First-principles data

We ran hybrid DFT (HSE06) on a defect pair of Mg on the Al site and Y on the Al site in corundum (aluminum(III) oxide) (charge +2, spin 3/2, about C1 symmetry, nucleus: O with 4 Al at 1.88 to 2.06 Å, 2.43 Å from the atom with the most spin) and found that its local p-channel spin population (PAW-sphere projection) is 0.165 electrons.
When an isolated Pd adatom on Ru(0001) is calculated with transition-state theory on RPBE with r²SCAN+rVV10's prefactor (remark: the same calculation in r2SCAN+rVV10 missed its lab check on barriers; only a scale, as the barrier is under 3 kT), the per-path rate constant for hopping in the lowest-barrier direction at 250 °C is 1e+11 s⁻¹ and the per-path rate constant for hopping in the lowest-barrier direction at 400 °C is 2e+11 s⁻¹.
When MoOCl$_4$ adsorbed at the bare ($\bar{1}$11) face of monoclinic HfO$_2$ (adsorbed without dissociation, 0.76/nm²) is calculated with rev-vdW-DF2//r²SCAN+rVV10 (remark: not checked against measurements), the E$_{ad}$ (negative values indicate attraction to the surface) is -2.63 eV.
When a defect pair of a substitutional Pt atom and a substitutional Sb atom in elemental silicon (overall spin moment 1 μB when the defect charge is 0, 0 μB when it is -1) is calculated with DD-r²SCAN (remark: the spin is unsure; such values missed their lab check), the Franck–Condon relaxation energy in charge state 0 after a vertical transition from charge state -1 is 0.19 eV, the Huang–Rhys factor in charge state 0, starting from the geometry of charge state -1 is 14, the energy of the effective phonon mode at charge 0, 1D configuration coordinate for the 0/-1 transition is 13 meV, the Franck–Condon relaxation energy in charge state -1 after a vertical transition from charge state 0 is 0.16 eV, the Huang–Rhys factor in charge state -1, starting from the geometry of charge state 0 is 11 and the energy of the effective phonon mode at charge -1, 1D configuration coordinate for the 0/-1 transition is 15 meV.
We ran hybrid DFT (HSE06) on a defect pair of Na on the Cu site and interstitial H in cuprite red copper oxide (global-minimum configuration found for each charge state) (remark: energies and stresses disagree on it; not checked against measurements) and found that its relaxation volume ΔV$_{rel}$ of the +1 charge state, Fermi energy at the valence band edge is 11.1 Å^3 and its charge-state +1 relaxation volume, Fermi level pinned to the conduction band edge is 15.0 Å^3.
We ran DFT (r2SCAN) on a Ga atom (bonded to 4 O; 3.05 Å from the defect) at an O vacancy (charge +2; the missing O was bonded to 4 Zn; nearest metals Zn at 1.8 Å, Zn at 2.1 Å, Zn at 2.4 Å, Zn at 2.5 Å and Ga at 3.0 Å) in amorphous ternary oxide containing gallium and zinc in a mole ratio of 1 to 1 (remark: such values missed their lab check; a learned potential made the glass) and found that its nuclear quadrupole coupling constant C_Q of ⁷¹Ga is -10.8 MHz and its quadrupolar asymmetry is 0.30.
We ran DFT (PBEsol) on the band of the skeletal bend at O bonded to Al, C and two Mo (mixed with the rock of CH3 bonded to C; one mode per cell) at the reacting site after the step AlMe2(OiPr) → AlMe(OiPr)* + Me* on clean Mo(110) (1.1 nm² supercell) (remark: not checked against measurements; the product may have lower forms) and found that its absolute IR intensity A per cell (E-field perpendicular to the surface) is 1.4 km/mol.
When HfO$_2$:Pr (Pca2₁, 6.25% cation-site substitution, 1.56% of O sites vacant for charge balance) (stress-free, single Hf$_{30}$Pr$_2$O$_{63}$ special quasirandom structure, collective polarization reversal through the Pbcm intermediate with oxygen crossing the cation planes) is calculated with HSE06 on r²SCAN+rVV10 geometries (remark: not checked against measurements), the ferroelectric switching barrier is 180.5 meV per formula unit.
We ran DD-PBE0 on HSE06 geometries on a defect pair of Al on the Si site and N on the O site in zircon-type hafnium(IV) silicate (charge +3, spin 1/2, about C1 symmetry, nucleus: Al with 4 O at 1.70 to 1.81 Å, part of the defect, 2.91 Å from the atom with the most spin) (remark: the isotropic part lacks core polarization) and found that its isotropic hyperfine parameter a for ²⁷Al is -0.56 MHz and its axial part b of the aluminum-27 hyperfine interaction (A∥ = A$_{iso}$ + 2b) is 0.70 MHz.
We ran r²SCAN+rVV10 on rescaled rev-vdW-DF2 geometries on subsurface interstitial S under the Si-terminated Mo3Si(110) surface (1.5 S atoms/nm², most stable site 2.15 to 4.3 Å deep) (remark: the same calculation in rev-vdW-DF2 missed its lab check on pure metals; metastable, as a structure with a displaced host atom lies over 1 eV lower) and found that its reaction energy for H$_2$S(g) → S(absorbed) + H$_2$(g) (negative if exothermic) is 4.67 eV and its energy referenced to sulfur adsorbed on the surface is 6.45 eV.
When interstitial Ag in trigonal tellurium (P3$_1$21) is calculated with hybrid DFT (HSE06) (remark: a lower state may be missing; this method missed its lab check), the maximum stable charge state is 1 e and the lowest thermodynamically stable charge state is 0.00 e.
We ran rev-vdW-DF2 on the reaction Si2Cl6* → 2 SiCl3* on Si-terminated tetragonal MoSi2(112) precovered with 16.9 Si per nm² (1.24 nm² surface supercell) (remark: this method missed its lab check on clean surfaces' barriers; the surface itself rearranges; the layer rearranges into a lower form than its reference; the layer has a lower arrangement that the search missed; counts from the reactant's rearranged layer; a lower path, on which other bonds change too, may exist; DFT didn't follow the whole path) and found that its transition-state energy relative to the adsorbed reactant is 0.75 eV.
When a shorted capacitor of wurtzite Al0.67Sc0.33N (0001) on Pt(111) and under Hf-ended HfN(111) (8 cation planes thick, ordered alloy with zigzag chains of the rarer cation, fcc Pt and rock-salt HfN strained to fit the film, abrupt single-domain model, at the bottom electrode) is calculated with TASK on r²SCAN+rVV10 geometries (remark: the same calculation in r2SCAN+rVV10 missed its lab check; includes any change in the interface's bonding), the switching-induced shift of the electron injection barrier (P away from minus toward the electrode) is -0.63 eV.
We ran r²SCAN+rVV10 on the band of the rock of CH2 bonded to C and Zn (mixed with the rock of CH3 bonded to C; one mode per cell) at the reacting site after the step Hf-O-H* + ZnEt2 → Hf-O-ZnEt* + C2H6 (earlier: HfCl4 binds at O-H and loses Cl as HCl, then H2O replaces the grafted group's Cl with OH, releasing HCl (three times)) on α-cristobalite SiO$_2$(101) surface with 4.9 single silanol groups per nm² (1.6 nm² supercell) (remark: such values missed their lab check in r2SCAN+rVV10; the product may have lower forms) and found that its harmonic vibrational wavenumber ν̃ is 637 cm⁻¹ and its harmonic band position after H → D exchange is 489 cm⁻¹.
We ran LAK with a full core hole on r²SCAN geometries on an O atom (neighbours Ga at 1.84 Å (which has 4 O), Ga at 1.98 Å (5 O), Ga at 2.00 Å (5 O)) in amorphous Ga-Zn oxide (Ga:Zn = 5:1) (defect-free, quenched sample 5, 1 eV broadening, energy scale calibrated to ZnO's measured peak) (remark: such values missed their lab check; a learned potential made the glass) and found that its X-ray absorption onset E$_{onset}$ at the O K edge (0.25 Mb criterion) is 532.45 eV, its center of gravity of the O K-edge absorption from 528 to 548 eV is 538.68 eV, its X-ray absorption peak energy E$_p$ (O K edge, 1st of 2 peaks) is 534.0 eV and its energy of the 2nd of 2 maxima in the oxygen K-edge X-ray absorption spectrum is 542.2 eV.
When [Fe(C$_6$H$_5$O$_7$)(OH)(H$_2$O)$_2$]²⁻ in aqueous solution (octahedral, quintet, ligand bound by 1 alcohol OH and 2 carboxyl O, protonated at coordinated alcohol O; ligand, in any protonation state: citrate) is calculated with B3LYP-D4/C-PCM with no outer waters, the smallest bond length r(Fe–O) to a ligand carboxyl group is 2.132 Å, the maximum bond length d(Fe–O) to the ligand's carboxyl oxygen is 2.173 Å, the Fe–OH bond length to the ligand's alcohol group is 2.195 Å, the bond distance between iron and the hydroxyl oxygen is 1.960 Å, the shortest Fe–O$_w$ bond distance is 2.223 Å and the largest Fe–O$_w$ bond distance is 2.321 Å.